## HfTaN2 in P-6m2
r2SCAN meta-GGA results
formation energy: -1.53 eV per atom

## WMo2Pt in P4/mmm
PW91 results
formation energy: -0.07 eV per atom

## trigonal TiGe in P-3m1
PET-OMAD-S (machine-learned potential) results
formation energy: -0.04 eV per atom

## rhombohedral NaNGeO in R3m
WC results
formation energy: -0.13 eV per atom

## hexagonal CuNaSi in P6_3/mmc
DFT (PBEsol) results
formation energy: 0.19 eV per atom

## In2Sn in Fm-3m
MACE-MPA-0 (machine-learned potential) results
formation energy: 0.06 eV per atom

## cubic Laves phase Al2La in Fd-3m
LAK results
formation energy: -0.55 eV per atom
lab value: formation enthalpy -36 kcal/mol (298 K)

## orthorhombic Li2NaF3 in Immm
PBE+D3(BJ) results
formation energy: -2.89 eV per atom

## VMoN2 in Pmm2
PET-OMat-S (machine-learned potential) results
formation energy: -0.85 eV per atom

## cubic Al4RhIr3 in Im-3m
PET-OMAD-S (machine-learned potential) results
formation energy: -0.97 eV per atom

## YGaN2 in P3m1
DFT (PBE) results
remark: doubtful: it includes the strain energy of another functional's geometry
formation energy: -0.82 eV per atom

## cubic PbZn2 in Fm-3m
WC results
formation energy: 0.48 eV per atom

## trigonal Ga2NP in P3m1
revTPSS results
remark: doubtful: it includes the strain energy of another functional's geometry
formation energy: -0.17 eV per atom

## trigonal AlCuNi in P3m1
DFT (PBE) results
formation energy: -0.15 eV per atom

## Ag3Au in Fm-3m
DFT (PBEsol) results
formation energy: -0.01 eV per atom

## orthorhombic NiCoW2 in Pmmm
DFT (PBE) results
remark: doubtful: it includes the strain energy of another functional's geometry
formation energy: 0.05 eV per atom